{"compound": "bare TiN(100)", "system": "surface Ti atom (bonded to 5 N, and to O of the adsorbate; 0.1 Å above the adsorbate-free surface's top heavy atom; one of 2 alike) beside intact adsorbed O2, coverage 0.86 per nm²", "method": "r²SCAN ΔSCF on r²SCAN+rVV10 geometries", "remark": "its lab check passed, but had no case like this; its calibration, in a metal, may not carry over", "BE(Ti 2p3/2) relative to the Fermi edge with single-line experimental calibration [eV]": 455.31}
{"compound": "pristine C54 TiSi2(001)", "system": "surface Ti atom (bonded to 7 Si, and to O of the adsorbate; 0.1 Å below the adsorbate-free surface's top heavy atom) beside reacted NO (split into N (on Si and Ti) and O (on Si and Ti)), areal coverage of 0.64 per square nanometer", "method": "r²SCAN ΔSCF on r²SCAN+rVV10 geometries", "remark": "its lab check passed, but had no case like this; the thin slab distorts; the surface is metastable, as it has a lower form; its calibration, in a metal, may not carry over; other products may be lower", "BE(Ti 2p3/2) relative to the Fermi edge with single-line experimental calibration [eV]": 453.75}
{"compound": "(001)-oriented anatase TiO2 after surface hydroxylation (4.7 × 10¹⁴ terminal OH groups/cm²)", "system": "Ti atom (in C9H21O6Ti; bonded to 3 O, and to 2 O of the surface) of the adsorbed product of the step O-Ti(OiPr)3* + O3 → O-Ti(OiPr)2(OCMe2-OOOH)* (earlier: Ti(OiPr)4 binds at O-H and loses OiPr as iPrOH), areal coverage of 0.78 per square nanometer", "method": "r²SCAN ΔSCF on r²SCAN+rVV10 geometries", "remark": "its lab check passed, but had no case like this; the real surface's full reconstruction is left out; its calibration, in a metal, may not carry over; the product may have lower forms; less sure for a transition metal in a compound", "binding energy E_b of the titanium 2p3/2 level with respect to the vacuum level of the surface without adsorbates (calibrated to one measured line) [eV]": 462.64}
{"compound": "amorphous HfO2 between TiN(001) electrodes with 5.2 more O per nm²", "system": "Ti atom (bonded to 2 O at 1.95 to 2.00 Å and 4 N at 1.98 to 2.42 Å; 0.6 Å outside the electrode's outer plane) in a stack", "method": "r²SCAN ΔSCF", "remark": "atoms' shifts narrowly missed their lab check; one small model of the interface; the stack has a lower, rebuilt form", "Ti 2p3/2 XPS peak position in binding energy (E_F = 0, calibrated to one measured peak) [eV]": 456.26, "Ti 2p binding energy shift relative to the average peak position in the electrode interior [eV]": 1.20}